Computed values

We ran optB86b-vdW on InZnSrGe2 [Imm2] and found that its calculated Eg is 0.00 eV.

We ran AK13 on PbB2SiO6 [R-3] and found that its mean electronic dielectric constant ε∞ is 3.403, its directionally averaged long-wavelength refractive index is 1.845 and its refractive index difference ne − no is -0.058.

We ran PET-OMat-S+D3(BJ) (machine-learned potential) on NS [P21/c] and found that its mean atomic volume is 16.9 Å³/atom.

When Ga2Ti2La [I4/mmm] (in the LaSc2Ga2 lattice) is calculated with DFT-r2SCAN, the net magnetic moment μ is 0.50 μB/atom.